Computed values

Formula & Symmetry & Case & Functional & Remark & Result \\
\hline
an isolated pair of neutral Ti and Rh atoms & - & lowest electronic state found, the interaction energy over the bare nuclei's repulsion & scalar-relativistic r2SCAN & not checked against measurements; r2SCAN's free Ti atom has a configuration that isn't the lowest in CCSD(T) & interatomic screening function at 1.5 Å separation 0.000206; interatomic screening function at 1.6 Å separation -0.000160; interatomic screening function at 1.8 Å separation -0.000525 \\
wet-etch reaction in which aqueous HF$_{2}$⁻ cleaves the Si-N bond of SiH$_{3}$-NHSiH$_{3}$ (a molecular model of polysilazane or H-rich nitride) & - & 3 further explicit waters, etchant at 1 mol/L, associative path & DLPNO-CCSD(T)/CBS//B3LYP-D4 plus ωB97M-V/SMD solvation & this method missed its lab check; no saddle was found, so a constrained structure stands in for it & free energy of the second transition state (Si–N bond breaking) relative to the isolated reactants at 25 °C 2.4 kJ mol⁻¹ \\
clean Si(001)-2×1, with its top three layers of Ge & - & reaction SiH3CH3(g) → SiH2CH3* + H* (dissociative adsorption) at the two atoms of one dimer (bare Ge and bare Ge), 2.36 nm² cell & r2SCAN+rVV10 & not checked against measurements & adsorption energy prior to reaction, negative for binding -0.48 eV; reaction energy relative to the separated reactants -1.61 eV \\
gas-phase reaction BiMe2(NEtMe) → BiMe2 + NEtMe & - & - & r2SCAN-D4//PBE0-D3(BJ) & not checked against measurements & bond dissociation enthalpy (BDE) at 298 K 158.3 kJ mol⁻¹ \\
the reaction NH2NH* → NH2* + NH* on Cu(111) & - & - & r2SCAN+rVV10//rev-vdW-DF2 & the same calculation in rev-vdW-DF2 missed its lab check & activation barrier relative to the adsorbed reactant 1.07 eV \\
clean (0001) surface of ruthenium & - & Cl atom (bonded to Al, and to Ru of the surface) of intact adsorbed AlMe2Cl, coverage 0.99 per nm² & RPBE ΔSCF on r2SCAN+rVV10 geometries & not checked against measurements; at best metastable, as a reacted form is lower & core-level Cl 2p3/2 binding-energy shift (relative to Cl bonded to Al in gaseous AlMe2Cl, after adding the adsorbate-free surface's work function) -1.45 eV \\
Au (gold) & Fm$\bar{3}$m & coherent twin boundary with (111) as the twin plane, under 3% tensile strain along the plane's normal, counting the work against that constant stress & RPBE on r2SCAN geometries & not checked against measurements & fault energy per unit area 3.7 mJ/m² \\
In-Ga-Zn oxide (amorphous, 1:1:2 metal atomic ratio) & - & O atom (bonded to 1 Ga and 3 Zn; 3.40 Å from the defect) at interstitial H (charge +1; as a hydroxyl; nearest metals Ga at 2.5 Å, Zn at 2.6 Å, Zn at 2.6 Å, Ga at 2.7 Å and In at 2.7 Å) & r²SCAN & such values missed their lab check; a learned potential made the glass & electric quadrupole coupling constant C_Q of the O-17 nucleus -4.62 MHz; quadrupolar asymmetry parameter η$_{Q}$ 0.77 \\
wurtzite AlN & P63mc & Sn migration by the vacancy mechanism, path: the lowest for long-range travel within one plane, on Al's site, paired with a vacancy of Al, charge -2 & HSE06 & a rival form or path lies close; not checked against measurements & pressure derivative of the migration barrier, dE_m/dP 0.1 Å3; rate of change of the diffusion barrier with equibiaxial tensile strain in the (001) plane 18 meV/%; minimum strain derivative of the migration barrier over orientations, uniaxial stress along [100] (tensile strain positive) -27 meV/%; largest (most positive) strain coefficient of the migration energy among orientations, under uniaxial tension along [100] 28 meV/% \\
amorphous form of InGaZnO$_{4}$ & - & In atom (bonded to 5 O and 1 H; to 6 O without the defect; 1.90 Å from the defect) at an O vacancy holding two H (charge 0; as two H on metals; the missing O was bonded to 3 In and 1 Zn; nearest metals Zn at 1.9 Å, In at 2.2 Å, In at 2.2 Å, In at 2.3 Å and Zn at 3.0 Å) & r²SCAN & not checked against measurements; a learned potential made the glass; with the core hole its sign may differ & initial-state contribution to the In 1s binding energy shift from the average over In atoms in the defect-free film 0.03 eV; In 1s binding energy shift without final-state effects, relative to the same atom in the absence of the defect 0.32 eV \\
amorphous In-Ga-Zn oxide (In:Ga:Zn = 5:1:6) & - & O atom (bonded to 1 In, 2 Ga and 1 Zn; 3.96 Å from the defect) at interstitial H (charge -1; as a hydroxyl; nearest metals Zn at 2.3 Å, Zn at 2.4 Å, In at 2.7 Å, In at 2.7 Å and In at 3.1 Å) & r²SCAN & such values missed their lab check; a learned potential made the glass; metals trap two of the electrons, and in HSE06 such forms are almost never as stable as charge +1; includes a lasting rearrangement of the glass & electric quadrupole coupling constant C_Q of the O-17 nucleus -2.60 MHz; quadrupolar asymmetry parameter η$_{Q}$ 0.74 \\
gas-phase dissociative electron attachment e⁻ + GaMe(SiMe3) → Ga(SiMe3)⁻ + CH3 & - & - & r2SCAN-D4//ωB97X-D3(BJ) & not checked against measurements & thermochemical threshold at 0 K 1.19 eV \\
single gas-phase pair of neutral Ne and In atoms & - & lowest electronic state found, positive if the In end is positive & scalar-relativistic r2SCAN & - & dipole moment at R = 1.1 Å -4.36 D; dipole moment at R = 1.2 Å -3.97 D; dipole moment at R = 1.3 Å -3.70 D; dipole moment at R = 1.4 Å -3.46 D; dipole moment at R = 1.5 Å -3.22 D; dipole moment at R = 1.6 Å -2.97 D \\
initially bare Mo(100), after adsorbing 5.1 N per nm² & - & 0.79 nm² cell & r2SCAN+rVV10 & r2SCAN+rVV10's magnetism here may be an artefact; this method missed its lab check on level shifts & electron work function 3.47 eV; ΔΦ relative to the unmodified surface -0.68 eV \\
In-Ga-Zn oxide (amorphous, 2:1:1 metal atomic ratio) & - & O atom (bonded to 2 In and 1 Zn; 3.99 Å from the defect) at interstitial H (charge -1; as H on metal; nearest metals Zn at 1.7 Å, In at 2.0 Å, Ga at 2.7 Å, In at 3.2 Å and In at 3.3 Å) & r²SCAN & such values missed their lab check; a learned potential made the glass; usually not the lowest form at this charge; the sign means little, as η is near 1 & electric quadrupole coupling constant C_Q of the O-17 nucleus 4.96 MHz; quadrupolar asymmetry parameter η$_{Q}$ 0.94 \\
polar orthorhombic (Pca21) Hf0.5Zr0.5O2 with La on 6.25% of the cation sites and compensating vacancies on 1.56% of the O sites & - & (111) film at -3% biaxial strain, one quasi-random Hf15Zr15La2O63 cell, uniform polarization reversal with oxygen crossing the cation planes, through Pbcm & r²SCAN & the same calculation in r2SCAN+rVV10 missed its lab check; real films switch at far lower fields & E$_{c}$ (intrinsic, max. path slope, forward) 14.6 MV/cm; homogeneous-switching coercive field from the path's steepest slope, backward 14.7 MV/cm \\
gas-phase reaction CH3C(CH2)CH3 → CH3C(CH2)CH2 + H & - & - & a collision-limit estimate on ωB97M(2)//PBE0-D3(BJ) with Lindemann falloff & not checked against measurements & log10(k$_{max}$ / s⁻¹) at 300 °C in 100 Pa N$_{2}$, with k$_{max}$ an upper bound on the rate constant -16.4 \\
P42/nmc ZrO$_{2}$ containing 12.5 cation% Y, 6.25 cation% Ce and compensating vacancies on 3.12% of O sites & - & stress-free, one quasi-random Zr26Y4Ce2O62 cell & HSE06 on r2SCAN+rVV10 geometries & not checked against measurements; the polar phase is strongly distorted & offset of the highest occupied level from that of the polar Pca2_1 phase, aligned at the anions -0.15 eV; conduction-band-minimum shift from the polar Pca21 phase's value, anion-aligned 0.13 eV \\
diamond cubic Si & Fd-3m & vacancy of Si next to interstitial F, in its lowest form at each charge & HSE06 & the spin is unsure; it may have changed its form; a charge isn't stable at this strain & ε(0/-1) − E$_{VBM}$ at -2% (001) biaxial strain, lowest-energy orientation 1.086 eV \\
the reaction cyclo[C(CH2CH3)(SiI3)CHCHCHCH]* → (EtCp)* + SiI3* on Ru/Si-terminated CsCl-type RuSi(110) & - & - & harmonic transition-state theory on RPBE//rev-vdW-DF2 & a lower path, on which other bonds change too, may exist; only an estimate, as no saddle converged; the reactant is unbound in this method, so this means little & 200 °C forward rate constant, log10(k/s⁻¹) -1.2; 300 °C forward rate constant, log10(k/s⁻¹) 1.2; 400 °C forward rate constant, log10(k/s⁻¹) 2.8 \\
transfer of the cyclic CCHCHCHCH ligand from adsorbed Rh(cyclo[CCHCHCHCH])(C$_{2}$H$_{4}$)$_{2}$ to the Rh(211) surface, giving Rh(C$_{2}$H$_{4}$)$_{2}$* and cyclo[CCHCHCHCH]* & - & - & harmonic transition-state theory on rev-vdW-DF2 & this method missed its lab check on barriers; a pose with a barely broken bond is lower; no saddle, and the path may rise further & log10(k$_{rev}$/s⁻¹) at 300 °C, per site at unit coverages 4.8 \\
V5SiB2 & I4/mcm & r2SCAN structure & r²SCAN & - & ρ₀λ product along a (constant mean free path approximation) 17.8 ×10⁻¹⁶ Ω m²; (ρ₀λ)_c, constant mean free path 15.2 ×10⁻¹⁶ Ω m²; ρλ product (constant mean free path, from the direction-averaged conductivity) 16.8 ×10⁻¹⁶ Ω m² \\
gas-phase electron-impact dissociative ionization e + BBr$_{2}$(SH) → BBr$_{2}$⁺ + SH + 2e & - & - & r2SCAN-D4//ωB97X-D3(BJ) & not checked against measurements & thermochemical threshold at 0 K 11.51 eV \\
decomposition of surface-bound CH$_{2}$NHC to surface-bound CHNHC and hydrogen adatom on Ir(111) & - & - & RPBE//rev-vdW-DF2 & - & activation barrier relative to the adsorbed reactant 0.75 eV \\